Calculated properties

La3SbO4Cl4 in Pmm2 by HSE06 → computed band gap 4.70 eV